With r2SCAN molecular dynamics, we obtain for one impact of a neutral 25 eV Ar atom on hydroxylated monoclinic HfO2(001), with 7.6 bridging OH per nm², after adding 7.6 HF per nm² (target at 0 K, bombarded at normal incidence, line of incidence 1.80 Å from H (0.1 Å above the surface) and 0.96 Å from F (0.9 Å deep), depth zero at the highest host atom, negative on the vacuum side) (remark: the total energy wasn't well conserved; one trajectory, not a mean) a slab KE at t = 1.2 fs of 0.00 eV, a slab KE at t = 7.1 fs of 0.00 eV, a slab KE at t = 13 fs of 0.01 eV, a slab KE at t = 19 fs of 0.44 eV, a slab KE at t = 22.8 fs of 2.44 eV and a slab KE at t = 27.1 fs of 7.43 eV.
With r2SCAN molecular dynamics, we obtain for one impact of a neutral 25 eV Xe atom on clean Si(100)-p(2×2) asymmetric-dimer surface after addition of 10.2 Cl/nm² (vertical incidence, aimed 0.1 Å from the highest Si, line passing 1.85 Å from an Cl at z = +1.0 Å and 0.10 Å from an Si at z = 0 (z up from the top), slab 0 K, depth below the host's top atom, negative above) (remark: one trajectory, not a mean) a slab KE at t = 1.3 fs of 0.00 eV, a slab KE at t = 11.6 fs of 0.00 eV, a slab KE at t = 22.3 fs of 0.01 eV, a slab KE at t = 33.5 fs of 0.31 eV, a slab KE at t = 46 fs of 3.06 eV and a slab KE at t = 51.9 fs of 5.99 eV.